- Ta4Co3 in P6/mmm: r2SCAN width of the hyperbolic frequency range 0.00 eV, mean imaginary part of the interband dielectric function from 800 to 2500 nm 59
- tetragonal Ba₂PdPt₄Ge₃ in P4̄m2: r2SCAN width of the hyperbolic frequency range 0.00 eV, mean imaginary part of the interband dielectric function from 800 to 2500 nm 32
- hexagonal SrPd₃In₃ in P6₃/m: r2SCAN width of the hyperbolic frequency range 0.00 eV, mean imaginary part of the interband dielectric function from 800 to 2500 nm 49
- TiMoB4 in Immm: r2SCAN width of the hyperbolic frequency range 0.00 eV, mean imaginary part of the interband dielectric function from 800 to 2500 nm 49
- Mg3PdAg2 in P-3m1: r2SCAN width of the hyperbolic frequency range 0.00 eV, mean imaginary part of the interband dielectric function from 800 to 2500 nm 13
- tetragonal Ti₈MnCu₃ in P4/mmm: r2SCAN width of the hyperbolic frequency range 0.00 eV, mean imaginary part of the interband dielectric function from 800 to 2500 nm 42
- tetragonal Lu₂Pd₂Pb in P4/mbm: r2SCAN width of the hyperbolic frequency range 0.00 eV, mean imaginary part of the interband dielectric function from 800 to 2500 nm 36
- tetragonal BaPdAl₃ in I4mm: r2SCAN width of the hyperbolic frequency range 0.00 eV, mean imaginary part of the interband dielectric function from 800 to 2500 nm 36
- tetragonal Fe₂Co₃ in I4/mmm: r2SCAN width of the hyperbolic frequency range 0.00 eV, mean imaginary part of the interband dielectric function from 800 to 2500 nm 20
- rhombohedral LaMg₃Rh₈ in R3m: r2SCAN width of the hyperbolic frequency range 0.00 eV, mean imaginary part of the interband dielectric function from 800 to 2500 nm 59
- rhombohedral Zr₂VMo₃ in R3̄m: r2SCAN width of the hyperbolic frequency range 0.00 eV, mean imaginary part of the interband dielectric function from 800 to 2500 nm 48
- rhombohedral Pd₃Zn₄ in R3̄m: r2SCAN width of the hyperbolic frequency range 0.00 eV, mean imaginary part of the interband dielectric function from 800 to 2500 nm 33
- Sc2Mg5Zn in Amm2: r2SCAN width of the hyperbolic frequency range 0.00 eV, mean imaginary part of the interband dielectric function from 800 to 2500 nm 36
- rhombohedral BaSrZnAl in R3m: r²SCAN+rVV10 width of the hyperbolic frequency range 0.00 eV, mean imaginary part of the interband dielectric function from 800 to 2500 nm 32
- tetragonal YPd₇Te₂ in I4/mmm: r2SCAN width of the hyperbolic frequency range 0.00 eV, mean imaginary part of the interband dielectric function from 800 to 2500 nm 25
- CaLaS2 in P4/mmm: r2SCAN width of the hyperbolic frequency range 0.00 eV, mean imaginary part of the interband dielectric function from 800 to 2500 nm 0.44
- tetragonal Zr₂Pt₂Bi in P4/mbm: r2SCAN width of the hyperbolic frequency range 0.00 eV, mean imaginary part of the interband dielectric function from 800 to 2500 nm 51
- tetragonal BaPtGaAl₂ in I4mm: r2SCAN width of the hyperbolic frequency range 0.00 eV, mean imaginary part of the interband dielectric function from 800 to 2500 nm 34
- Ba5Cu2In in I4/mcm: r2SCAN width of the hyperbolic frequency range 0.00 eV, mean imaginary part of the interband dielectric function from 800 to 2500 nm 31
- CoGa4 in R-3m: r2SCAN width of the hyperbolic frequency range 0.00 eV, mean imaginary part of the interband dielectric function from 800 to 2500 nm 27
- Pt5ZnGe in P4/mmm: r2SCAN width of the hyperbolic frequency range 0.00 eV, mean imaginary part of the interband dielectric function from 800 to 2500 nm 38
- rhombohedral Mg₄PdAg₂ in R3̄m: r2SCAN width of the hyperbolic frequency range 0.00 eV, mean imaginary part of the interband dielectric function from 800 to 2500 nm 40
- monoclinic Ba₂Ni₂Ga₃ in C2/m: r2SCAN width of the hyperbolic frequency range 0.00 eV, mean imaginary part of the interband dielectric function from 800 to 2500 nm 29
- tetragonal La₂MgIn₅ in I4/mmm: r2SCAN width of the hyperbolic frequency range 0.00 eV, mean imaginary part of the interband dielectric function from 800 to 2500 nm 42